Calculated properties

formula	method	result
P63/mmc Na3As(0001)/Pm-3m BaSnO3(100) stack	r2SCAN+rVV10 with HSE06 band edges	valence band offset E_v(Na3As) − E_v(BaSnO3) 2.46 eV; conduction band offset E_c(Na3As) − E_c(BaSnO3) 0.597 eV
Cmcm BaCu4S3(011) on F-43m GaAs(110)	r2SCAN+rVV10 with HSE06 band edges	valence band offset E_v(BaCu4S3) − E_v(GaAs) 0.0277 eV; conduction band offset E_c(BaCu4S3) − E_c(GaAs) -0.412 eV